| formula | space group | theory | remark | energy of mixing ΔE_mix (reference states: Pb₂ZrTiO₆ and Sr₂ZrTiO₆, both in space group Pmm2) [meV/atom] |
|---|---|---|---|---|
| monoclinic SrPbZrTiO₆ | Pm | SevenNet-l3i5 (machine-learned potential) | doubtful: the cell and its end members may not have kept one structure | -3.234 |